{"compound": "defect chalcopyrite Ga2CoS4", "method": "r²SCAN", "mean Bader basin volume (Co) [Å³]": 13.0, "mean Bader basin volume (Ga) [Å³]": 12.5, "mean Bader basin volume (S) [Å³]": 26.7}
{"compound": "AcLaNa2Te4", "space_group": "P2/m", "method": "r²SCAN+rVV10", "mean Bader basin volume (Na) [Å³]": 10.5, "mean Bader basin volume (La) [Å³]": 23.8, "mean Bader basin volume (Ac) [Å³]": 27.1, "mean Bader basin volume (Te) [Å³]": 52.5}
{"compound": "TaNiBa2O6", "space_group": "Fm-3m", "method": "r²SCAN+U", "mean Bader basin volume (Ba) [Å³]": 20.6, "mean Bader basin volume (Ni) [Å³]": 8.2, "mean Bader basin volume (Ta) [Å³]": 8.9, "mean Bader basin volume (O) [Å³]": 12.2}
{"compound": "Np3Se5", "space_group": "Pnma", "method": "r²SCAN", "mean Bader basin volume (Np) [Å³]": 21.1, "mean Bader basin volume (Se) [Å³]": 28.5}
{"compound": "RhCoY2", "space_group": "P4/mmm", "method": "r²SCAN", "mean Bader basin volume (Y) [Å³]": 15.2, "mean Bader basin volume (Co) [Å³]": 22.1, "mean Bader basin volume (Rh) [Å³]": 26.6}
{"compound": "Al2CuNi3", "space_group": "Cmmm", "method": "r²SCAN", "mean Bader basin volume (Ni) [Å³]": 14.8, "mean Bader basin volume (Cu) [Å³]": 12.6, "mean Bader basin volume (Al) [Å³]": 5.9}
{"compound": "Zn6Pt5Pd", "space_group": "P2/m", "method": "r²SCAN", "mean Bader basin volume (Pd) [Å³]": 16.0, "mean Bader basin volume (Pt) [Å³]": 18.4, "mean Bader basin volume (Zn) [Å³]": 10.2}
{"compound": "ZrNi4Ga3", "space_group": "R-3m", "method": "r²SCAN", "mean Bader basin volume (Zr) [Å³]": 13.9, "mean Bader basin volume (Ni) [Å³]": 13.6, "mean Bader basin volume (Ga) [Å³]": 12.8}
{"compound": "C6H8Li2O10S2", "space_group": "P-1", "method": "r²SCAN+rVV10", "mean Bader basin volume (Li) [Å³]": 3.1, "mean Bader basin volume (H) [Å³]": 2.8, "mean Bader basin volume (C) [Å³]": 10.0, "mean Bader basin volume (O) [Å³]": 16.9, "mean Bader basin volume (S) [Å³]": 5.0}
{"compound": "Rb3Ag4Br9", "space_group": "R-3m", "method": "r²SCAN+rVV10", "mean Bader basin volume (Rb) [Å³]": 29.5, "mean Bader basin volume (Ag) [Å³]": 18.9, "mean Bader basin volume (Br) [Å³]": 34.4}
{"compound": "CH4AgClN2S", "space_group": "Pbca", "method": "r²SCAN+rVV10", "mean Bader basin volume (Ag) [Å³]": 21.0, "mean Bader basin volume (C) [Å³]": 6.3, "mean Bader basin volume (N) [Å³]": 15.3, "mean Bader basin volume (H) [Å³]": 2.9, "mean Bader basin volume (S) [Å³]": 23.4, "mean Bader basin volume (Cl) [Å³]": 28.7}
{"compound": "GeS", "space_group": "R3m", "method": "r²SCAN+rVV10", "mean Bader basin volume (Ge) [Å³]": 17.4, "mean Bader basin volume (S) [Å³]": 23.7}
{"compound": "In5NiLa3", "space_group": "P-62m", "method": "r²SCAN", "mean Bader basin volume (La) [Å³]": 24.8, "mean Bader basin volume (Ni) [Å³]": 19.8, "mean Bader basin volume (In) [Å³]": 28.9}
{"compound": "Zn15Cu2Zr2", "space_group": "R-3m", "method": "r²SCAN", "mean Bader basin volume (Zr) [Å³]": 16.5, "mean Bader basin volume (Cu) [Å³]": 14.2, "mean Bader basin volume (Zn) [Å³]": 14.2}
{"compound": "Hf6Sn2B", "space_group": "P-62m", "method": "r²SCAN", "mean Bader basin volume (Hf) [Å³]": 17.6, "mean Bader basin volume (B) [Å³]": 16.8, "mean Bader basin volume (Sn) [Å³]": 28.3}
{"compound": "C18H17ClN2O2", "space_group": "P-1", "method": "r²SCAN+rVV10", "mean Bader basin volume (C) [Å³]": 9.9, "mean Bader basin volume (H) [Å³]": 6.1, "mean Bader basin volume (O) [Å³]": 16.8, "mean Bader basin volume (N) [Å³]": 12.8, "mean Bader basin volume (Cl) [Å³]": 28.6}